Calculated properties

[RPBE ΔSCF on r2SCAN+rVV10 geometries] adsorbate-free Ta(110), Ru atom (in C14H17Ru; bonded to 7 C, and to 3 Ta of the surface) of reacted Ru(EtCp)2 (split into C14H17Ru (on Ta) and H (on Ta)), adsorption density 0.81 nm⁻² (remark: its lab check passed, but had no case like this; its calibration, in a metal, may not carry over; other products may be lower; less sure for a transition metal in a compound): binding energy of the Ru 3d5/2 photoemission line (zero at the Fermi level, calibrated using one measured line) = 279.65 eV
[PBEsol ΔSCF on r2SCAN+rVV10 geometries] (101)-oriented α-cristobalite SiO2 with a single-silanol surface concentration of 4.9 × 10¹⁴ cm⁻², Ru atom (in C7H9O3Ru; bonded to 3 C, and to 2 O of the surface) of the adsorbed product of the step O-Ru(EtCp)* + O3 → O-Ru(EtCpO3)* (earlier: Ru(EtCp)(dmpd) binds at O-H and loses dmpd as Hdmpd; dmpd = 2,4-dimethylpentadienyl), adsorption density 0.61 nm⁻² (remark: its lab check passed, but had no case like this; its calibration, in a metal, may not carry over; the product may have lower forms; about the mean of a spin-split line; less sure for a transition metal in a compound): E_B(Ru 3d5/2) (adsorbate-free surface E_vac = 0, calibrated to one experimental line) = 286.36 eV
[RPBE ΔSCF on r2SCAN+rVV10 geometries] p(2×2)-O/Ir(111) (0.25 ML, fcc hollow), Ru atom (in C7H9Ru; bonded to 5 C, and to O and 3 Ir of the surface) of the adsorbed product of the step Ru(EtCp)2 → Ru(EtCp)* + EtCp*, adsorption density 0.98 nm⁻² (remark: its lab check passed, but had no case like this; its calibration, in a metal, may not carry over; the product may have lower forms; less sure for a transition metal in a compound): binding energy of the Ru 3d5/2 photoemission line (zero at the Fermi level, calibrated using one measured line) = 279.94 eV
[HSE06 ΔSCF on r2SCAN+rVV10 geometries] CH3-terminated Si(111) (one CH3 per surface Si atom), Ru atom (in HO2Ru; bonded to H and 2 O, and to C of the surface) of reacted RuO4 (split into HORu (with H from the slab, on C) and 3 × O (on Si)), adsorption density 0.87 nm⁻² (remark: its lab check passed, but had no case like this; its calibration, in a metal, may not carry over; other products may be lower; less sure, as electrons probably drifted into a level that the hole pulls down; less sure for a transition metal in a compound): E_B(Ru 3d5/2) (adsorbate-free surface E_vac = 0, calibrated to one experimental line) = 285.49 eV
[RPBE ΔSCF on r2SCAN+rVV10 geometries] clean RuAl(110) slab, surface Ru atom (bonded to 6 Al and 4 Ru, and to Mg of the adsorbate; level with the adsorbate-free surface's top heavy atom; one of 2 alike) beside intact adsorbed MgCp2, adsorption density 1.00 nm⁻² (remark: its lab check passed, but had no case like this; partly dissociated, with a bond stretched by over 18%; its calibration, in a metal, may not carry over; at best metastable, as a reacted form is lower): binding energy of the Ru 3d5/2 photoemission line (zero at the Fermi level, calibrated using one measured line) = 278.59 eV
[PBEsol ΔSCF on r2SCAN+rVV10 geometries] hydroxylated α-Al2O3(0001) (15.3 bridging OH/nm²), Ru atom (in a molecule with no bond to the surface; bonded to 10 C) of intact adsorbed Ru(EtCp)2, adsorption density 0.73 nm⁻² (remark: its lab check passed, but had no case like this; its calibration, in a metal, may not carry over; less sure for a transition metal in a compound): E_B(Ru 3d5/2) (adsorbate-free surface E_vac = 0, calibrated to one experimental line) = 284.62 eV
[r2SCAN ΔSCF on r2SCAN+rVV10 geometries] O-covered W(110) (0.50 ML, threefold sites, 2×1), Ru atom (in O2Ru; bonded to 2 O, and to 3 W of the surface) of reacted RuO4 (split into O2Ru (on W) and 2 × O (on W)), adsorption density 0.88 nm⁻² (remark: its lab check passed, but had no case like this; its calibration, in a metal, may not carry over; other products may be lower; less sure for a transition metal in a compound): binding energy of the Ru 3d5/2 photoemission line (zero at the Fermi level, calibrated using one measured line) = 279.11 eV
[PBEsol ΔSCF on r2SCAN+rVV10 geometries] clean cubic TaN(100) in a distorted geometry, Ru atom (bonded to 4 O, and to N of the surface) of intact adsorbed RuO4, adsorption density 0.65 nm⁻² (remark: its lab check passed, but had no case like this; the thin slab distorts; the surface is metastable, as it has a lower form; partly dissociated, with a bond stretched by over 18%; may be in another magnetic state; the slab is probably too thin, so it may be 0.4 eV off; its calibration, in a metal, may not carry over; a bond of the surface opens; less sure for a transition metal in a compound): binding energy of the Ru 3d5/2 photoemission line (zero at the Fermi level, calibrated using one measured line) = 279.61 eV
[RPBE ΔSCF on r2SCAN+rVV10 geometries] Ru(0001) surface with a 1/4 ML p(2×2) oxygen adlayer in hcp hollow sites, surface Ru atom (bonded to H and 9 Ru; 1.2 Å below the adsorbate-free surface's top heavy atom) beside intact adsorbed Pt(MeCp)Me3, adsorption density 0.99 nm⁻² (remark: its lab check passed, but had no case like this; partly dissociated, with a bond stretched by over 18%): binding energy of the Ru 3d5/2 photoemission line (zero at the Fermi level, calibrated using one measured line) = 279.63 eV, binding energy offset of the ruthenium 3d5/2 photoemission peak from the substrate's own peak = -0.37 eV